Simulation summary

compound	symmetry	case	theory	remark	result
single gas-phase pair of neutral Pd and Cd atoms	-	lowest electronic state found	scalar-relativistic r2SCAN	-	HOMO level at 0.35 Å separation -4.50 eV; HOMO level at 0.4 Å separation -5.21 eV; HOMO level at 0.45 Å separation -4.50 eV; HOMO level at 0.5 Å separation -5.34 eV; HOMO level at 0.6 Å separation -5.06 eV; HOMO level at 0.7 Å separation -5.51 eV
bare tungsten(110)	-	tetrakis(dimethylamido)hafnium adsorbed on a full inhibitor layer of benzaldehyde (bound by benzaldehyde → C7H5O* + ½ H2; 2.0 per nm²), less one molecule per cell,, 1.48 nm² cell, gas at 10 Pa	transition-state theory on rev-vdW-DF2//r2SCAN+rVV10	not checked against measurements; with estimated vibrations	log10 of the equilibrium fractional coverage of the molecular (non-dissociated) precursor state at 250 °C, ignoring its reactions -0.5
methylated amorphous SiO2 with 2.8 Si-CH3/nm² and 1.4 OH/nm² (model of SiOCH)	-	MoCl5 adsorbed on a full inhibitor layer of acetic acid (bound by AcOH + OH* → C2H3O2* + H2O; 0.7 per nm²), 1.45 nm² cell	transition-state theory on optB88-vdW//r2SCAN+rVV10	not checked against measurements; one patch of a glass that a learned potential made; the slab may have a lower form; with estimated vibrations	log10[k_des,mol (s⁻¹)] at 250 °C 11.6; log10[k_des,mol (s⁻¹)] at 400 °C 12.8
β-Si3N4	-	complex formed by silicon on the nitrogen site and a vacant nitrogen site (SiN–VN), on the N site with 3 Si neighbours at a mean 1.74 Å and the N site with 3 Si neighbours at a mean 1.74 Å, net spin 0 μB at charge 0 and 1 μB at charge -1, in a metastable form at charge 0	r2SCAN meta-GGA	one charge is never the lowest (negative U); such barriers missed their lab check, and real ones can be far lower	ΔEb for electron capture, q = 0 (classical, from potential energy curves along the configuration coordinate) 1.60 eV; Marcus barrier height for electron trapping at the defect with charge 0 1.61 eV; classical thermal barrier for hole capture from the 1D configuration-coordinate model, starting charge state -1 1.18 eV; hole capture barrier from Marcus theory (initial charge state -1) 0.86 eV
amorphous InGaZnO4 of low density (5.24 g/cm³)	-	O atom (bonded to 3 In and 1 Zn; 3.63 Å from the defect) at an O vacancy (charge 0; the missing O was bonded to 2 Ga and 1 Zn; nearest metals Zn at 1.5 Å, Ga at 1.5 Å, Ga at 2.6 Å, In at 3.3 Å and In at 3.8 Å)	HSE06 on r2SCAN geometries	such values missed their lab check; a learned potential made the glass; includes a lasting rearrangement of the glass	C_Q(¹⁷O) 3.79 MHz
a-In–Ga–Zn–O with cation ratio In:Ga:Zn = 5:1:6	-	O atom (neighbours Ga at 1.88 Å (which has 4 O), Zn at 2.02 Å (4 O), In at 2.15 Å (6 O), Zn at 2.19 Å (5 O)), defect-free, quenched sample 2	r2SCAN meta-GGA	not checked against measurements; a learned potential made the glass	initial-state O 1s core-level shift (CLS) from the mean O binding energy in the defect-free film 0.07 eV
MoPt2	Immm, #71	(101) top surface, current in that plane and perpendicular to [010], single crystal with fully diffuse surfaces	PBEsol + a Boltzmann size-effect model	not checked against measurements; its bulk resistivity comes from a calculation that missed its lab check; the lattice has imaginary phonons at 295 K in one or more functionals	resistivity of a 5 nm wide square wire at 295 K 57.2 μΩ-cm; resistivity of a 10 nm wide square wire at 295 K 39.9 μΩ-cm; resistivity of a 20 nm wide square wire at 295 K 31.3 μΩ-cm
AlN(0001) slab in which three of every four top aluminum atoms carry NH2 and the fourth carries NH3	-	reaction Ru(dmbd)(CO)3 → Ru(dmbd)(CO)2* + CO (Ru(dmbd)(CO)3 = tricarbonyl(2,3-dimethylbutadiene)ruthenium), 1.00 nm² cell, gas at 10 Pa	transition-state theory on HSE06-D3(BJ)//r2SCAN+rVV10	r2SCAN+rVV10 missed its lab check on sticking probabilities; a lower path may exist; the polar slab has an unscreened field; the saddle may be that of another motion	base-10 logarithm of the per-site net rate in s⁻¹ at 150 °C, assuming no competing reactions -14.7; base-10 logarithm of the per-site net rate in s⁻¹ at 250 °C, assuming no competing reactions -11.9; base-10 logarithm of the per-site net rate in s⁻¹ at 350 °C, assuming no competing reactions -9.9; base-10 logarithm of the per-site net rate in s⁻¹ at 450 °C, assuming no competing reactions -8.5
cyclo[CH2CH2CH2CHCHCH](ads) on Ir(111)	-	-	rev-vdW-DF2	this method missed its lab check	ΔEf [CH4(g)/H2(g) reference] 3.79 eV
thermal ALD of NiSi2 on Si-terminated NiSi2(111) from Ni(iPr-dad)2, then Si2Cl6, then H2	-	doses: 10 Pa for 2 s then 100 Pa for 10 s then 100 Pa for 10 s, with 5 s purges, iPr-dad: 1,4-diisopropyl-1,4-diazabutadiene	a mean-field microkinetic model on RPBE//rev-vdW-DF2 (worse than guessing on published processes)	this model missed its lab check; growth from the precursor alone may be false; the model has no sink for the precursor's carbon, so any that stays limits growth; no growth of NiSi2; that may be false, as this functional puts deposition too far uphill	net Ni GPC at 100 °C 0.00 atoms/nm²; net Si GPC at 100 °C 0.00 atoms/nm²; net Ni GPC at 200 °C 0.00 atoms/nm²; net Si GPC at 200 °C 0.00 atoms/nm²; net Ni GPC at 300 °C 0.00 atoms/nm²; net Si GPC at 300 °C 0.00 atoms/nm²
non-crystalline SiCN hydrogenated to 21 at.% H (cell formula Si46N32C26H28)	-	reaction Si-C + H2O → Si-OH + H-C of one molecule with one Si-C bond, at one 1.92 Å bond picked for a low transition state, with the attacked Si bonded to 1 H, 1 N and 2 C, and the leaving C to 1 H and 3 Si at angles of 97°, 112° and 133° to the bond, in the product	r2SCAN+rVV10	the glass is a bond-switching model	net atomic charge on the attacked Si (Bader) 2.96 e; net Bader charge on the departing C -1.51 e; Bader charge on the O atom of the molecule -1.49 e; Bader charge of the transferred hydrogen 0.12 e
Si in place of one Ru atom in the top plane of the stepped Ru(10-15) surface	-	-	r2SCAN+rVV10 on rescaled rev-vdW-DF2 geometries	the same calculation in rev-vdW-DF2 missed its lab check on pure metals	Si_Ru defect formation energy with chemical potentials from solid Si and solid Ru -2.29 eV; segregation energy ΔE_seg referenced to a like site 3.9 Å beneath the surface (negative values favour this site) -1.81 eV
shorted Hf0.5Zr0.5O2 FeCAP (Pca21 phase, (001) orientation) with CoSi2(110) on both sides	-	8 cation planes thick, ordered alloy, fluorite-type CoSi2 strained to fit the film, abrupt single-domain model, polarization counted from cubic fluorite	RPBE on r2SCAN+rVV10 geometries	the same calculation in r2SCAN+rVV10 missed its lab check; includes any change in the interface's bonding	Φn(P away from electrode) − Φn(P toward electrode) -0.10 eV
fourth transition state in the aqueous cleavage of the Si-O bond of SiF2-O in the ring SiF2O(SiH2O)4 (a cluster model of SiO2) by HF2⁻	-	3 further explicit waters, etchant at 1 mol/L, associative path; at this point: Si-O breaks	B3LYP-D4/C-PCM	-	distance between the central Si and the leaving O 3.022 Å; imaginary frequency magnitude 44 cm^-1
W on Ga's site with added H near the interface of amorphous SiO2 on amorphous InGaZnO4 (model 2)	-	2.5 Å into the amorphous InGaZnO4 from interface 1	HSE06 hybrid DFT	one site in one model; includes a wider rearrangement of the stack; the passivant doesn't stay bonded at the defect; an unsure charge correction; its depth differs with its charge; not checked against measurements	energy required to remove the H atom to a free neutral atom at fixed defect charge +3 2.67 eV; energy required to remove the H atom to a free neutral atom at fixed defect charge +2 3.31 eV; detachment energy of hydrogen as a free atom when the Fermi level lies at the valence band edge of amorphous InGaZnO4 5.91 eV; energy released on binding a free H atom, with the Fermi level at mid-gap of amorphous InGaZnO4 4.60 eV; energy required to remove the H atom to a free atom, with the Fermi level at the CBM of amorphous InGaZnO4 3.28 eV
an N vacancy near the interface of Si3N4 on Si(111)	-	1.2 Å into the amorphous Si3N4 from interface 2, at a site bonded to 3 Si	r2SCAN meta-GGA	one site in one model; the same calculation in HSE06 missed its lab check	effective correlation energy U_eff at charge state 0 0.64 eV
bare anatase TiO2(101) slab	-	ordered monolayer of the sulfonic acid C8H18O3S (R-SO3H → RSO3* + H*, R = octyl, H* on a surface anion)	BEEF-vdW on rev-vdW-DF2 geometries	not checked against measurements; a small difference, which magnifies errors	reaction energy per additional molecule as coverage goes from 2.58 to 3.45 nm⁻² (negative if favourable) -1.9 eV; reaction energy per additional molecule as coverage goes from 3.45 to 5.17 nm⁻² (negative if favourable) -0.5 eV
gas-phase ion-pair formation e⁻ + Fe(chd)(CO)2 → Fe(chd)(CO)⁻ + CO⁺ + e⁻	-	chd: 1,3-cyclohexadiene	ωB97M-V//ωB97X-D3(BJ)	not checked against measurements; the double hybrid and the other functionals disagree; a ground state's spin is unsure	minimum energy thermochemically required for the reaction at 0 K 14.53 eV
hydroxylated monoclinic ZrO2(-111), with 4.5 bridging OH per nm²	-	surface Zr atom (bonded to 6 O, and to O of the adsorbate; 1.6 Å below the adsorbate-free surface's top heavy atom) beside reacted MeSO3H (split into CH3O3S (on Zr) and H (on O)), coverage 0.75 per nm²	HSE06 ΔSCF on r2SCAN+rVV10 geometries	its lab check passed, but had no case like this; other products may be lower; less sure for a transition metal in a compound	EB(Zr 3d5/2) − EB(substrate Zr 3d5/2) -0.25 eV
gas-phase negative ion formation via e⁻ + AlCl2(NH2) → AlCl(NH2)⁻ + Cl	-	-	ωB97M-V//ωB97X-D3(BJ)	not checked against measurements	minimum energy thermochemically required for the reaction at 0 K 3.39 eV
monoclinic HfO2	P21/c	Nb on Hf's site next to a vacancy of O, on the O site with 4 Hf neighbours at a mean 2.20 Å, net spin 2 μB at charge -1 and 1 μB at charge -2	r2SCAN meta-GGA	from an extrapolated curve; such barriers missed their lab check, and real ones can be far lower	Marcus barrier height for electron trapping at the defect with charge -1 0.14 eV
MoO(NH2)(OH)(ads) on β-Mo2N(001) (Mo/N-term.)	-	-	rev-vdW-DF2	-	shortest adsorbate-surface Mo-Mo bond length 2.61 Å; d_min(N–Mo), adsorbate N to surface Mo 2.18 Å; d_min(O–Mo), adsorbate O to surface Mo 2.04 Å; adsorbate Mo–N bond length 2.15 Å; d_max(N-H) within the adsorbate 1.03 Å; d_max(Mo-O) within the adsorbate 2.08 Å
amorphous Mo80C20	-	melt-quenched	GGA-PBEsol	a learned potential made the glass	typical C–C nearest-neighbor distance 3.12 Å; typical interatomic distance from carbon to the closest molybdenum 2.07 Å; typical Mo–Mo nearest-neighbor distance 2.58 Å
gas-phase reaction CoCp(CO) + SiF(OH)(OSiH3)2 → CoH(OSiF(OSiH3)2)Cp(CO)	-	second reactant: a molecular model of a silanol beside a fluoride; surface modeled: silica	PBE0-D3(BJ)//ωB97X-D3(BJ)	not checked against measurements	activation enthalpy ΔH‡ at 298 K for the singlet pathway from isolated reactants 86.6 kJ mol⁻¹